At the ωB97X-D3(BJ) level, the abstraction saddle point of the gas-phase reaction NbF5 + CH3 → NbF4 + CH3F (doublet reaction channel) shows an imaginary-mode wavenumber (magnitude) of 1073 cm⁻¹, a Nb–C distance for the extra bond between the two reactants of 3.48 Å, a Nb-C Mayer bond order (extra bond between the reactants) of 0.31, a Hirshfeld fragment charge (first reactant) of -0.21 e and an α minus β electron population on the first reactant's atoms of 0.53.
At the r2SCAN + harmonic transition-state theory level, an ordinary carbon-carbon bond near the boundary between SiO2 and the polar faces of the 4H polytype of SiC (model 4) (1.1 Å into the 4H-SiC from interface 1, the Si face, (0001), of 4H-SiC against SiO2, total charge 0, reaction: C-C + HCl → C-Cl + H-C) (remark: one path at one site in one model; only H's modes are counted, with one too many at the saddle; no tunnelling; not checked against measurements) shows a H/D KIE for the forward step at 125 °C of 0.5 and a H/D KIE for the forward step at 400 °C of 0.7.
According to RPBE//r2SCAN+rVV10, the reaction SiH2(g) + CH3* → CH2(SiH3)* (insertion in a surface bond) at a surface C atom at a step's edge on H-covered 4H-SiC(0001) with bilayer steps, apart from the reacting sites (neighbouring C capped by H, 2.62 nm² simulation cell) (remark: not checked against measurements) has an activation energy from the adsorbed state of 1.01 eV and a reverse activation energy of 2.56 eV.
According to r2SCAN+rVV10//rev-vdW-DF2, the reaction Mo(CH2CHCH2)Cp(CO)2* + O* → Mo(CH2CCH2)Cp(CO)2* + OH* on Mo(111) (remark: the same calculation in rev-vdW-DF2 missed its lab check) has an ETS − EIS, with the reactants adsorbed separately as the initial state of 1.17 eV.
At the DFT (LDA) level, non-polar orthorhombic Hf0.5Zr0.5O2 (space group Pbcn) (coherent with the (001) plane of the polar phase at 0% biaxial strain, in its own most stable orientation, one SQS supercell (Hf16Zr16O64)) (remark: not checked against measurements) shows a ΔE vs. polar Pca21 film of 155.1 meV per formula unit.
At the DFT (r2SCAN) level, V_O + S near the interface of a-Al2O3 on a-In3GaZn2O8 (depth in a-In3GaZn2O8 = 0.4 Å, relative to interface 1) (remark: one site in one model; a metastable level in HSE06; the glass itself may hold the carrier; the same calculation in HSE06 missed its lab check) shows a +1/0 CTL referenced to the VBM of amorphous In3GaZn2O8 of 0.49 eV.
According to scalar-relativistic Hartree-Fock, a neutral Sc atom interacting with a neutral Ru atom in vacuum (pair energy minus the sum of the isolated-atom energies, lowest state found) (remark: not checked against measurements) has an interaction potential at an internuclear distance of 0.25 Å of 9610.7 eV, an interaction potential at an internuclear distance of 0.3 Å of 6415.4 eV, an interaction potential at an internuclear distance of 0.35 Å of 4320.6 eV, an interaction potential at an internuclear distance of 0.4 Å of 3005.8 eV, an interaction potential at an internuclear distance of 0.45 Å of 2164.2 eV and an interaction potential at an internuclear distance of 0.5 Å of 1595.1 eV.
At the rev-vdW-DF2 level, substitutional O at a site 3.6 Å below the Cu(100) surface (optimized geometry has O off its nominal site) shows an O height above the topmost atoms of the clean surface of -4.44 Å, a Δr(O) relative to the lattice site of 0.89 Å, a shortest O–Cu distance of 2.04 Å, a Bader charge of the oxygen atom of -0.96 e and a max. host atom displacement of 0.05 Å.
According to B2GP-PLYP-D3(BJ)//ωB97X-D3(BJ), gaseous Ru(dmae)2⁺ (doublet, cation of: bis(2-dimethylaminoethoxo)ruthenium) (remark: a ground state's spin is unsure; spin-contaminated) has an electronic energy of the quartet relative to the doublet of 0.03 eV.
According to HSE06 (relaxed in HSE06), N_O in a-In2O3 (at an O position whose bonds to In were 2.06, 2.08, 2.19 and 2.24 Å long before the defect was created) (remark: a learned potential made the glass; not checked against measurements, and a related check on crystals missed; the RPA puts such levels lower in energy; one site in one model) has a trap depth Ec − Et (+1/-1) of 0.58 eV.
At the HSE06 on r2SCAN geometries level, an H atom (neighbours Ga at 1.56 Å (which has 3 O), Zn at 2.23 Å (4 O); nearest O at 2.52 and 2.56 Å) at an O vacancy holding one H (charge +1; as H on metal; the missing O was bonded to 1 Ga and 2 Zn; nearest metals Ga at 1.5 Å, Zn at 2.0 Å, Zn at 2.6 Å, Ga at 2.9 Å and Ga at 2.9 Å) in amorphous InGaZnO4 (cooled at 3 K/ps) (remark: such values missed their lab check, which had only other elements; a learned potential made the glass; includes a lasting rearrangement of the glass) shows a ²H QCC (C_Q) of 0.071 MHz and an electric field gradient asymmetry parameter of 0.16.
At the transition-state theory on r2SCAN+rVV10 level, the reaction Si-O + H2O → Si-OH + H-O of one molecule with one Si-O bond in porous methylated silica glass (SiCOH) containing two CH3 groups per three Si (modeled by Si27C18O45H54) (single typical site: bond length 1.62 Å, Si under attack with 3 O and 1 C neighbors, departing O with 2 Si neighbors and a bond angle of 141°) (remark: not checked against measurements; the glass is a bond-switching model; may be several orders of magnitude too high; no tunnelling or back reaction) shows a log₁₀ k (k in s⁻¹, from the reactant complex, 25 °C) of -15.5 and a log10 per-bond rate (s⁻¹, equilibrated with 1 bar of gas, 25 °C) of -17.2.
According to a mean-field microkinetic model on RPBE//rev-vdW-DF2 (worse than guessing on published processes), thermal atomic layer deposition of CoSi2 by sequential exposure of the Si-terminated CoSi2(111) surface to Co(Me-amd)2 and SiH3N(CH3)2 (doses: 10 Pa for 2 s then 100 Pa for 10 s, with 5 s purges, Me-amd: N,N'-dimethylacetamidinate) (remark: this model missed its lab check; growth from the precursor alone may be false; the precursor already loosens a ligand as it lands; the model has no sink for the precursor's carbon, so any that stays limits growth; no growth of CoSi2, with solid C favoured; that may be false, as this functional puts deposition too far uphill) has a net per-cycle Co growth at 100 °C of 0.00 atoms/nm², a net per-cycle Si growth at 100 °C of 0.00 atoms/nm², a net per-cycle Co growth at 200 °C of 0.00 atoms/nm², a net per-cycle Si growth at 200 °C of 0.00 atoms/nm², a net per-cycle Co growth at 300 °C of 0.00 atoms/nm² and a net per-cycle Si growth at 300 °C of 0.00 atoms/nm².
According to rev-vdW-DF2, an ordered monolayer of the thiol C12H26S (R-SH → RS* + H*, R = dodecyl, H* on a surface anion) on bare anatase TiO2(101) (3.45 molecules per nm², 2 per cell) (remark: protons moved, so the layer isn't quite the equation's product) has a number of gauche dihedrals in the tail chains of 0 per cell, an average number of molecule–surface bonds of 1 per molecule and a mean S_ads–Ti_surf bond length of 2.77 Å.
According to r2SCAN + a Boltzmann size-effect model, half-Heusler MgPtSb in F-43m ((111) top surface, current along [10-1], single crystal with fully diffuse surfaces) (remark: not checked against measurements; its bulk resistivity comes from a calculation that missed its lab check) has a line resistivity at 295 K (5 nm CD, aspect ratio 1) of 36.6 μΩ-cm, a line resistivity at 295 K (10 nm CD, aspect ratio 1) of 23.7 μΩ-cm and a line resistivity at 295 K (20 nm CD, aspect ratio 1) of 17.3 μΩ-cm.
At the B3LYP-D4/C-PCM level, the second transition state in the aqueous cleavage of the Si-H bond of Si(OSiH3)2(SiH3)-H (a cluster model of silicon's native oxide) by F⁻ (3 further explicit waters, etchant at 1 mol/L, associative path; at this point: Si-H breaks and H transfer) shows a distance between the central Si and the leaving H of 2.166 Å and an abs(ν_imag) of 656 cm⁻¹.